Cs2HgBr3Cl [Cm] by LDA (remark: doubtful: it includes the strain energy of another functional's geometry) → formation enthalpy -1.48 eV per atom
AlMn2 [I4/mcm] by PET-OMat-S (machine-learned potential) (remark: not the ground state) → formation enthalpy 0.11 eV per atom
In5P2As3 [C2] by LDA (remark: doubtful: it includes the strain energy of another functional's geometry) → formation enthalpy -0.21 eV per atom
Fe5W [P-62m] by PBEsol → formation enthalpy 0.02 eV per atom
SrCa3Ru4P4 [I4mm] by PET-OMat-S (machine-learned potential) → formation enthalpy -0.85 eV per atom
Mo3NbTaTi [Cmm2] by vdW-DF3-opt2 → formation enthalpy -0.09 eV per atom
NiCdLa4O4 [Cmmm] by r2SCAN → formation enthalpy -2.41 eV per atom
Cu4AgZr [F-43m] by r2SCAN → formation enthalpy -0.16 eV per atom
AuPtIrMn [Pmmm] by AM05 (remark: doubtful: it includes the strain energy of another functional's geometry) → formation enthalpy 0.01 eV per atom
ZrHf3H8 [I4/mmm] by PBEsol → formation enthalpy -0.61 eV per atom
NbTaAl2S8 [Immm] by r2SCAN → formation enthalpy -1.05 eV per atom
HfZr3CN3 [Pmm2] by PET-OMat-S (machine-learned potential) → formation enthalpy -1.63 eV per atom
Co2YP2 [I4/mmm] by PBEsol → formation enthalpy -1.14 eV per atom
Au2PtY [P4/mmm] by PET-OMAD-S (machine-learned potential) → formation enthalpy -0.71 eV per atom
HgAg2O4 [I41/a] by r2SCAN+D3(BJ)-ATM (remark: doubtful: it includes the strain energy of another functional's geometry) → formation enthalpy -0.19 eV per atom
PtRh2V [Ama2] by r2SCAN → formation enthalpy -0.47 eV per atom